First-principles data

dicesium tetrabromocuprate (Pnma, No. 62)
functional: HSE06
max. abs. magnetic moment per Cu atom (within atomic spheres): 0.60 Bohr magnetons

Ca3Ag6Sn5 (Immm, No. 71)
functional: r2SCAN
elastic stiffness C44: 27.9 GPa
elastic stiffness C55: 26.7 GPa
elastic stiffness C66: 30.7 GPa

YbAl2Se4 (Cccm)
functional: r2SCAN
atomic volume: 25.0 Å3/atom

Mg5CuGa4 (P4/mmm)
functional: r2SCAN
Drude plasma energy ħΩ_p: 8.30 eV
√⟨v_F²⟩: 11.8 ×10⁵ m/s
interconnect figure of merit ρλ: 9.06 ×10⁻¹⁶ Ω m²
min. plasma freq.: 7.78 eV
ħω_p (max): 8.54 eV
ρλ along the most favorable axis: 8.83 ×10⁻¹⁶ Ω m²